Sc2GeSe in R-3m | DFT (r2SCAN) | temperature derivative of thermal pressure in the a direction at room temperature: 2.7 MPa/K | ∂Pb/∂T at constant strain at room temperature: 2.7 MPa/K | thermal pressure coefficient along the c axis at room temperature: 2.9 MPa/K
NiSi2P3 in Imm2 | DFT (r2SCAN) | root mean square displacement (RMSD) of Ni along the crystallographic a axis at 298 K: 0.095 angstrom | RMS atomic displacement (Ni, b axis, 298 K): 0.076 angstrom | u_rms,∥c(Ni, 298 K): 0.074 angstrom | root mean square displacement (RMSD) of Si along the crystallographic a axis at 298 K: 0.076 angstrom | RMS atomic displacement (Si, b axis, 298 K): 0.078 angstrom | u_rms,∥c(Si, 298 K): 0.078 angstrom
alpha-VBiPbO5 | DFT (r2SCAN) | hole polaron coupling constant (Froehlich alpha): 4.40 | binding energy of the hole polaron: 213 meV | polaron mass for holes: 6.8 mₑ | mean polar LO phonon energy: 45 meV
CdCl2-type manganese chloride, at T = 300 K | r²SCAN+U+rVV10 | median velocity of phonons carrying heat along the worst-conducting direction: 1.5 km/s | median phonon lifetime (heat-carrying modes, minimum-κ direction): 19 ps
Sc2Ba3O6 in #139 | DFT (r2SCAN) (remark: without LO-TO splitting) | highest Γ-point phonon frequency: 637 cm⁻¹
BaTaO2N in P4/mmm | DFT (r2SCAN) | ΔHf: -2.58 eV/atom
ZrLu2O5 in #63, at T = 600 K | DFT (r2SCAN) | phonon frequency at which cumulative κ_lat reaches 50% of the total: 55 cm⁻¹ | phonon frequency at which cumulative κ_lat reaches 90% of the total: 194 cm⁻¹
Na5ErMo4O16 in I41/a | DFT (r2SCAN) | wavenumber of the most intense infrared band: 768 cm⁻¹ | absolute infrared intensity of the most intense band: 4723 km/mol | summed IR intensity ΣI_IR: 14957 km/mol | max. polar LO freq.: 950 cm⁻¹
Mo2BiAgO8 in #119, hole transport | r²SCAN + spin-orbit coupling | Seebeck coefficient α for a doping density of 1e+18/cm³ at 900 K: 771 μV/K | Seebeck coefficient α for a doping density of 1e+19/cm³ at 900 K: 573 μV/K | Seebeck coefficient α for a doping density of 1e+20/cm³ at 900 K: 374 μV/K | Seebeck coefficient α for a doping density of 1e+21/cm³ at 900 K: 172 μV/K
L12 Pd3Ti, at T = 600 K | DFT (r2SCAN) | phonon frequency at which cumulative κ_lat reaches 50% of the total: 99 cm⁻¹ | phonon frequency at which cumulative κ_lat reaches 90% of the total: 170 cm⁻¹
cubic antiperovskite BiSr3N, free carriers (electrons) | HSE06 + spin-orbit coupling | (PF/τ)_max (300 K): 4.7 ×10¹⁰ W/(m K² s) | (PF/τ)_max (600 K): 14 ×10¹⁰ W/(m K² s) | (PF/τ)_max (900 K): 29 ×10¹⁰ W/(m K² s)
GaNdBaO4 in #19, at T = 600 K | DFT (r2SCAN) | phonon thermal conductivity: 1.6 W/(m K) | lattice thermal conductivity without isotope scattering: 1.6 W/(m K) | lattice thermal conductivity at a grain size of 100 nm: 1.4 W/(m K) | lattice component of thermal diffusivity: 0.62 mm²/s | CV: 2.65 MJ/(m³ K) | mode-heat-capacity-weighted average anharmonic linewidth as a percentage of frequency: 6.0
InAuLi2 in #216, hole transport | r²SCAN + spin-orbit coupling (remark: The undoped crystal's own electrons and holes change the coefficient by 10 μV/K or more up to 10²⁰ per cm³ at 300 K, up to 10²¹ at 600 K and up to 10²¹ at 900 K, and the second set's often at heavier doping and lower temperature too. Those values, of which some even have their sign reversed, hang on the overlap, and on giving electrons and holes the same relaxation time. r2SCAN can close a real gap. HSE06 gives these bands no gap) | Seebeck coefficient α for a doping density of 1e+18/cm³ at 600 K: -1 μV/K | Seebeck coefficient α for a doping density of 1e+19/cm³ at 600 K: -1 μV/K | Seebeck coefficient α for a doping density of 1e+20/cm³ at 600 K: -1 μV/K | Seebeck coefficient α for a doping density of 1e+21/cm³ at 600 K: -1 μV/K
PtZn2O4 in #74 | DFT (r2SCAN) | 1D u_rms(Zn) at 298 K: 0.079 angstrom | 1D u_rms(Pt) at 298 K: 0.054 angstrom | 1D u_rms(O) at 298 K: 0.074 angstrom
MoSc3O6 in #148, at T = 600 K | r²SCAN+U | phonon thermal conductivity: 6.1 W/(m K) | lattice thermal conductivity without isotope scattering: 6.1 W/(m K) | lattice thermal conductivity at a grain size of 100 nm: 4.6 W/(m K) | lattice component of thermal diffusivity: 1.9 mm²/s | CV: 3.19 MJ/(m³ K) | mode-heat-capacity-weighted average anharmonic linewidth as a percentage of frequency: 2.8
leiteite zinc metaarsenite | r²SCAN+rVV10 | averaged Zn self-IFC: 172 N/m | averaged As self-IFC: 388 N/m | averaged O self-IFC: 234 N/m
3R-tungsten diselenide in #160, at T = 600 K | r²SCAN+rVV10 | κ-weighted median phonon group velocity for transport along the most conductive direction: 2.3 km/s | median τ of heat-carrying phonons along the κ_max direction: 21 ps
BiTe2 in #12 | r²SCAN and r²SCAN+rVV10 | ε∞: 21.2 | ionic part of the relative permittivity: 35.8 | index of refraction (n): 4.60 | birefringence δ: 1.378 | optical reflectivity at photon energies below Eg: 0.414 | electronic polarizability αe: 21.9 Å³ per formula unit
YF3 in Cmcm, at 600 K | DFT (r2SCAN) | lattice contribution to the thermal conductivity parallel to a: 3.3 W/(m K) | κ_lat (b axis): 2.7 W/(m K) | c-axis phonon thermal conductivity kph: 3.4 W/(m K)
Be5Te3Se2 in #119, at T = 300 K | DFT (r2SCAN) | median phonon mean free path for heat conduction: 120 nm | median group speed of heat-conducting phonon modes: 2.3 km/s | median lifetime of the phonons responsible for heat conduction: 51 ps
arsenopyrite-type RhP2 in P21/c, electrons | HSE06 + spin-orbit coupling | Seebeck coefficient α for a doping density of 1e+18/cm³ at room temperature: -624 μV/K | Seebeck coefficient α for a doping density of 1e+19/cm³ at room temperature: -426 μV/K | Seebeck coefficient α for a doping density of 1e+20/cm³ at room temperature: -236 μV/K | Seebeck coefficient α for a doping density of 1e+21/cm³ at room temperature: -96 μV/K
MgCr2O4 in Cmcm | r²SCAN+U | specific heat at constant volume at 298 K: 0.656 J/(g K)
Be2Na4K2O5 in #136 | DFT (r2SCAN) | max. polar LO freq.: 1012 cm⁻¹
In8RhLa2 in #123 | DFT (r2SCAN) (remark: without LO-TO splitting) | highest Γ-point phonon frequency: 174 cm⁻¹
BeSiSb2 in #122 | r²SCAN and r²SCAN+rVV10 (remark: signs depend on the cell's orientation) | electrooptic constant r63: -1.30 pm/V | electrooptic constant r41: -1.29 pm/V
WCrCoO6 in #102 | r²SCAN+U | averaged Co self-IFC: 416 N/m | averaged Cr self-IFC: 349 N/m | averaged W self-IFC: 544 N/m | averaged O self-IFC: 261 N/m
Ag3TaTe4 in P-43m, holes | HSE06 + spin-orbit coupling | Seebeck coefficient α for a doping density of 1e+18/cm³ at room temperature: 468 μV/K | Seebeck coefficient α for a doping density of 1e+19/cm³ at room temperature: 274 μV/K | Seebeck coefficient α for a doping density of 1e+20/cm³ at room temperature: 114 μV/K | Seebeck coefficient α for a doping density of 1e+21/cm³ at room temperature: 41 μV/K
Rh2NbYSb2 in #31 | HSE06 + spin-orbit coupling | thermoelectric power of the undoped crystal parallel to the a axis at 600 K: 447 μV/K | thermoelectric power of the undoped crystal parallel to the a axis at 900 K: 288 μV/K | thermoelectric power of the undoped crystal parallel to the b axis at 600 K: -653 μV/K | thermoelectric power of the undoped crystal parallel to the b axis at 900 K: -324 μV/K | intrinsic Scc(600 K): -184 μV/K | intrinsic Scc(900 K): -179 μV/K
TiPr3Sb5 in #193 | DFT (r2SCAN) | rms electron speed at EF: 0.54 ×10⁶ m/s | logarithmic average phonon frequency ω_log: 12 meV | α²F(ω)/ω-weighted RMS phonon energy: 14 meV | λ⟨ω²⟩: 90 meV² | λ-weighted median phonon energy: 13 meV | ħω_max: 27 meV
Al4CON2 in #121 | DFT (r2SCAN) | k²_max (thickness-shear mode): 0.9 % | maximum e31,f: 0.35 C m⁻² | energy harvesting figure of merit in the optimum orientation: 1.5 GPa
HgZn3Te4 in Pmn21 | r²SCAN and r²SCAN+rVV10 | ε∞: 8.55 | ionic part of the relative permittivity: 3.35 | index of refraction (n): 2.92 | birefringence δ: 0.040 | optical reflectivity at photon energies below Eg: 0.240 | electronic polarizability αe: 40.4 Å³ per formula unit
aluminum oxide in #12 | DFT (r2SCAN) | averaged Al self-IFC: 394 N/m | averaged O self-IFC: 308 N/m